Simulation summary

| compound | case | functional | remark | result |
|---|---|---|---|---|
| amorphous HfO₂ with 6.7 OH per nm², functionalized through O-H* + Ru(dmpd)2 → O-Ru(dmpd)* + Hdmpd, dmpd = dimethylpentadienyl | H2 adsorbed, 10 Pa gas pressure, 1.19 nm² cell | transition-state theory on rev-vdW-DF2//r²SCAN+rVV10 | not checked against measurements; one patch of a glass that a learned potential made; the precursor's own reaction is doubtful | lg θ_eq for molecular adsorption at 250 °C, with no reactions considered -8.0 |
| clean TiN(100) | MoCl5 adsorbed on a full inhibitor layer of 2,2,6,6-tetramethyl-3,5-heptanedione (enol) (bound by Hthd → C11H19O2* + ½ H2; 1.7 per nm²), 1.78 nm² of surface per supercell | r²SCAN+rVV10 | - | nearest-neighbour distance from the molecule's Cl to surface Ti 2.37 Å; height of the precursor Mo atom above the topmost heavy atom of the undisturbed layer -3.3 Å; Q_Bader(adsorbate) -1.60 e |
| a-SiO₂ (4.1 OH/nm²) | triisobutylaluminium adsorbed on a full inhibitor layer of (dimethylamino)trimethylsilane (bound by SiMe3(NMe2) + H* → SiC3H9* + C2H7N; 2.8 per nm²), 1.45 nm² of surface per supercell | transition-state theory on ωB97M-V//r²SCAN+rVV10 | not checked against measurements; one patch of a glass that a learned potential made; the slab has a lower form; with estimated vibrations | log10 k_des (k_des in s⁻¹) for desorption of the intact molecule at 150 °C 10.9; log10 k_des (k_des in s⁻¹) for desorption of the intact molecule at 250 °C 12.6 |
| Cu (111), bare | reaction Si(NCO)4 → Si(NCO)3* + NCO*, 0.88 nm² of surface per supercell | rev-vdW-DF2//r²SCAN+rVV10 | not checked against measurements | energy change of reaction from isolated reactants to adsorbed products -0.45 eV |
| bare W(110) | reaction [C2H5S]* + Hf(NMe2)4 → NMe2* + [C2H5S]Hf(NMe2)3 (Hf(NMe2)4 = tetrakis(dimethylamido)hafnium) at a full inhibitor layer of diethyl disulfide (bound by Et2S2 → 2 C2H5S*; 2.7 per nm²), less one molecule per cell,, 1.48 nm² cell, gas at 10 Pa | transition-state theory on rev-vdW-DF2//r²SCAN+rVV10 | not checked against measurements; an unconfirmed saddle; with estimated vibrations | log10 of the forward rate constant from the adsorbed state (s⁻¹) at 250 °C 1.0 |
| Ru(0001) with a (2×2) overlayer of 0.25 ML O in hcp hollow sites | reaction Hf(NMe2)4 → C8H23HfN4* + H* (by C-H scission, on the surface's metal atoms; Hf(NMe2)4 = tetrakis(dimethylamido)hafnium) at a full inhibitor layer of aniline (bound by aniline → C6H6N* + ½ H2; 4.0 per nm²), 1.76 nm² of surface per supercell | rev-vdW-DF2//r²SCAN+rVV10 | not checked against measurements; a product has no bond to the surface, and might desorb | energy change of reaction from isolated reactants to adsorbed products 0.42 eV |